{"compound": "the gas-phase dissociative electron attachment e⁻ + Zr(allyl)Cl3 → ZrCl3 + allyl⁻", "method": "r2SCAN-D4//ωB97X-D3(BJ)", "remark": "not checked against measurements", "thermochemical threshold energy at 0 K [eV]": 2.23}
{"compound": "gas-phase dissociative ionization e⁻ + BEt3 → BEt2 + C2H5⁺ + 2 e⁻", "method": "PBE0-D3(BJ)//ωB97X-D3(BJ)", "remark": "not checked against measurements", "thermochemical threshold energy at 0 K [eV]": 12.25}
{"compound": "gas-phase dissociative ionization e⁻ + BMe(NMe3) → B(NMe3)⁺ + CH3 + 2 e⁻", "method": "CCSD(T)//ωB97X-D3(BJ)", "remark": "not checked against measurements", "thermochemical threshold energy at 0 K [eV]": 8.64}
{"compound": "gas-phase ion-pair formation e⁻ + ZnH(vinyl) → ZnH⁺ + C2H3⁻ + e⁻", "method": "PBE0-D3(BJ)//ωB97X-D3(BJ)", "remark": "not checked against measurements", "thermochemical threshold energy at 0 K [eV]": 10.72}
{"compound": "reaction PF3(g) + e⁻ → PF2(g) + F⁻(g)", "method": "PBE0-D3(BJ)//ωB97X-D3(BJ)", "remark": "not checked against measurements", "thermochemical threshold energy at 0 K [eV]": 2.20}
{"compound": "the gas-phase dissociative ionization e⁻ + GeCl3(NH2) → GeCl2(NH2) + Cl⁺ + 2 e⁻", "method": "ωB97M-V//ωB97X-D3(BJ)", "remark": "not checked against measurements", "thermochemical threshold energy at 0 K [eV]": 16.84}
{"compound": "the gas-phase ion-pair formation e⁻ + AlCl2(Me-amd) → AlCl2⁻ + Me-amd⁺ (rearranged) + e⁻", "system": "Me-amd: N,N'-dimethylacetamidinato", "method": "r2SCAN-D4//ωB97X-D3(BJ)", "remark": "not checked against measurements", "thermochemical threshold energy at 0 K [eV]": 11.22}
{"compound": "gas-phase dissociative ionization e⁻ + Sn(O)Me2 → Sn(O)Me⁺ (rearranged) + CH3 + 2 e⁻", "method": "PBE0-D3(BJ)//ωB97X-D3(BJ)", "remark": "not checked against measurements", "thermochemical threshold energy at 0 K [eV]": 7.61}
{"compound": "dissociative ionization of gaseous CFClI into CClI + F⁺ + 2 e⁻ by electron impact", "method": "r2SCAN-D4//ωB97X-D3(BJ)", "remark": "not checked against measurements", "thermochemical threshold energy at 0 K [eV]": 21.97}
{"compound": "gas-phase dissociative ionization e⁻ + GaMe(PH3) → Ga(PH3)⁺ + CH3 + 2 e⁻", "method": "B2GP-PLYP-D3(BJ)//ωB97X-D3(BJ)", "remark": "not checked against measurements", "thermochemical threshold energy at 0 K [eV]": 7.82}
{"compound": "gas-phase dissociative electron attachment e⁻ + Ru(allyl)Cl(CO) → RuCl(CO) + allyl⁻", "method": "PBE0-D3(BJ)//ωB97X-D3(BJ)", "remark": "not checked against measurements; a ground state's spin is unsure", "thermochemical threshold energy at 0 K [eV]": 2.79}
{"compound": "gas-phase ion-pair formation e⁻ + AlMe2(dmae) → AlMe(dmae)⁺ + CH3⁻ + e⁻", "system": "dmae: 2-dimethylaminoethoxo", "method": "ωB97M-V//ωB97X-D3(BJ)", "remark": "not checked against measurements", "thermochemical threshold energy at 0 K [eV]": 8.52}
{"compound": "gas-phase dissociative ionization e⁻ + GaMe2(nPr) → GaMe(nPr) + CH3⁺ + 2 e⁻", "method": "B2GP-PLYP-D3(BJ)//ωB97X-D3(BJ)", "remark": "not checked against measurements", "thermochemical threshold energy at 0 K [eV]": 12.96}
{"compound": "the gas-phase ion-pair formation e⁻ + SO2Br → SOBr⁺ + O⁻ + e⁻", "method": "PBE0-D3(BJ)//ωB97X-D3(BJ)", "remark": "not checked against measurements", "thermochemical threshold energy at 0 K [eV]": 11.83}
{"compound": "gas-phase DEA reaction IrOBr + e⁻ → IrBr⁻ + O", "method": "PBE0-D3(BJ)//ωB97X-D3(BJ)", "remark": "not checked against measurements; a ground state's spin is unsure", "thermochemical threshold energy at 0 K [eV]": 3.05}
{"compound": "dissociative ionization of gaseous IrF3Cl into IrF3 + Cl⁺ + 2 e⁻ by electron impact", "method": "PBE0-D3(BJ)//ωB97X-D3(BJ)", "remark": "not checked against measurements", "thermochemical threshold energy at 0 K [eV]": 15.99}
{"compound": "gas-phase dissociative electron attachment e⁻ + SeH(tBu) → SeH + tBu⁻", "method": "PBE0-D3(BJ)//ωB97X-D3(BJ)", "remark": "not checked against measurements", "thermochemical threshold energy at 0 K [eV]": 2.66}
{"compound": "formation of the H2O⁺/SnH2⁻ ion pair in electron collisions with free SnH2(OH2) molecules", "method": "CCSD(T)//ωB97X-D3(BJ)", "remark": "not checked against measurements", "thermochemical threshold energy at 0 K [eV]": 11.82}
{"compound": "e + HOI → H + IO+ + 2e (dissociative ionization, gas phase)", "method": "PBE0-D3(BJ)//ωB97X-D3(BJ)", "remark": "not checked against measurements", "thermochemical threshold energy at 0 K [eV]": 13.71}
{"compound": "the gas-phase dissociative ionization e⁻ + MgCpBr → MgBr⁺ + Cp + 2 e⁻", "method": "r2SCAN-D4//ωB97X-D3(BJ)", "remark": "not checked against measurements", "thermochemical threshold energy at 0 K [eV]": 11.12}
{"compound": "dipolar dissociation (DD) channel e⁻ + ZrHF2 → F⁻ + [ZrHF]⁺ + e⁻ (gas phase)", "method": "ωB97M-V//ωB97X-D3(BJ)", "remark": "not checked against measurements", "thermochemical threshold energy at 0 K [eV]": 10.54}
{"compound": "gas-phase dissociative electron attachment e⁻ + Ti(MeCp)Br3 → Ti(MeCp)Br2 + Br⁻", "method": "r2SCAN-D4//ωB97X-D3(BJ)", "remark": "not checked against measurements", "thermochemical threshold energy at 0 K [eV]": -0.08}
{"compound": "gas-phase electron-impact dissociative ionization e + RhH(PF3)2 → RhH(PF3)⁺ + PF3 + 2e", "method": "r2SCAN-D4//ωB97X-D3(BJ)", "remark": "not checked against measurements", "thermochemical threshold energy at 0 K [eV]": 9.64}
{"compound": "dissociative ionization of gaseous ClOF into ClF + O⁺ + 2 e⁻ by electron impact", "method": "PBE0-D3(BJ)//ωB97X-D3(BJ)", "remark": "not checked against measurements", "thermochemical threshold energy at 0 K [eV]": 15.62}
{"compound": "gas-phase dissociative attachment (e + ZrO(OH) → OH⁻ + ZrO)", "method": "r2SCAN-D4//ωB97X-D3(BJ)", "remark": "not checked against measurements; a ground state's spin is unsure", "thermochemical threshold energy at 0 K [eV]": 3.55}
{"compound": "the gas-phase dissociative electron attachment e⁻ + GeMe2(NMe2) → GeMe(NMe2) + CH3⁻", "method": "ωB97M-V//ωB97X-D3(BJ)", "remark": "not checked against measurements", "thermochemical threshold energy at 0 K [eV]": 1.38}
{"compound": "gas-phase ion-pair formation e⁻ + SiF3(Me-amd) → SiF2(Me-amd)⁺ + F⁻ + e⁻", "system": "Me-amd: N,N'-dimethylacetamidinato", "method": "ωB97M-V//ωB97X-D3(BJ)", "remark": "not checked against measurements", "thermochemical threshold energy at 0 K [eV]": 8.33}
{"compound": "reaction WHF(g) + e⁻ → WH(g) + F⁻(g)", "method": "B2GP-PLYP-D3(BJ)//ωB97X-D3(BJ)", "remark": "not checked against measurements", "thermochemical threshold energy at 0 K [eV]": 2.33}
{"compound": "dissociative attachment of a free electron to an isolated NiO molecule producing Ni and O⁻", "method": "B2GP-PLYP-D3(BJ)//ωB97X-D3(BJ)", "remark": "not checked against measurements; the double hybrid and the other functionals disagree; spin-contaminated", "thermochemical threshold energy at 0 K [eV]": 1.29}
{"compound": "dipolar dissociation (DD) channel e⁻ + Pb(OH)4 → [OH]⁻ + [Pb(OH)3]⁺ + e⁻ (gas phase)", "method": "PBE0-D3(BJ)//ωB97X-D3(BJ)", "remark": "not checked against measurements", "thermochemical threshold energy at 0 K [eV]": 9.47}
{"compound": "dissociative electron capture by Mo(CO) in the gas phase to form Mo⁻ and CO", "method": "PBE0-D3(BJ)//ωB97X-D3(BJ)", "remark": "not checked against measurements", "thermochemical threshold energy at 0 K [eV]": 0.22}
{"compound": "the gas-phase ion-pair formation e⁻ + Nb(NtBu)F → NbF⁻ + NtBu⁺ (rearranged) + e⁻", "method": "PBE0-D3(BJ)//ωB97X-D3(BJ)", "remark": "not checked against measurements; a ground state's spin is unsure", "thermochemical threshold energy at 0 K [eV]": 10.39}